First-principles data

rev-vdW-DF2 gives Ni_Al in Al3Ti(110) (Al-terminated, top-plane site) a height of Ni relative to the top atomic plane of the clean surface of -0.25 angstrom, a Δr(Ni) relative to the lattice site of 0.25 angstrom, a closest nickel–aluminum contact distance of 2.39 angstrom, a closest nickel–titanium contact distance of 2.73 angstrom, a Bader charge on Ni of -1.33 e and a maximum host-atom displacement Δr_max of 0.14 angstrom.

rev-vdW-DF2 predicts that W(110) with one top-layer W atom replaced by Ni has a height of Ni relative to the top atomic plane of the clean surface of -0.18 angstrom, a Δr(Ni) relative to the lattice site of 0.18 angstrom, a closest nickel–tungsten contact distance of 2.57 angstrom, a Bader charge on Ni of -0.41 e and a maximum host-atom displacement Δr_max of 0.04 angstrom.

rev-vdW-DF2 gives Ni in place of one Rh atom in the top plane of the stepped Rh(211) surface a height of Ni relative to the top atomic plane of the clean surface of -0.12 angstrom, a Δr(Ni) relative to the lattice site of 0.13 angstrom, a closest nickel–rhodium contact distance of 2.51 angstrom, a Bader charge on Ni of 0.11 e and a maximum host-atom displacement Δr_max of 0.02 angstrom.

rev-vdW-DF2 gives a single nickel atom substituted into the copper lattice 1.2 Å beneath the (110) face a height of Ni relative to the top atomic plane of the clean surface of -1.22 angstrom, a Δr(Ni) relative to the lattice site of 0.06 angstrom, a closest nickel–copper contact distance of 2.48 angstrom, a Bader charge on Ni of -0.09 e and a maximum host-atom displacement Δr_max of 0.05 angstrom.

rev-vdW-DF2 gives a single nickel atom substituted into the palladium lattice 1.9 Å beneath the (100) face a height of Ni relative to the top atomic plane of the clean surface of -1.96 angstrom, a Δr(Ni) relative to the lattice site of 0.03 angstrom, a closest nickel–palladium contact distance of 2.70 angstrom, a Bader charge on Ni of 0.29 e and a maximum host-atom displacement Δr_max of 0.07 angstrom.

rev-vdW-DF2 gives Ni substituting for one Mo atom at a depth of 1.5 Å in Si-terminated Mo3Si(110) a height of Ni relative to the top atomic plane of the clean surface of -1.67 angstrom, a Δr(Ni) relative to the lattice site of 0.13 angstrom, a closest nickel–molybdenum contact distance of 2.47 angstrom, a closest nickel–silicon contact distance of 2.57 angstrom, a Bader charge on Ni of -0.27 e and a maximum host-atom displacement Δr_max of 0.10 angstrom.

rev-vdW-DF2 gives one nickel atom incorporated on the titanium sublattice of C54-type TiSi2 at 1.8 Å below the silicon-terminated (111) face (c > b > a cell setting) (remark: the clean surface is partly reconstructed) a height of Ni relative to the top atomic plane of the clean surface of -2.28 angstrom, a Δr(Ni) relative to the lattice site of 0.52 angstrom, a closest nickel–silicon contact distance of 2.34 angstrom, a Bader charge on Ni of -0.32 e and a maximum host-atom displacement Δr_max of 0.27 angstrom.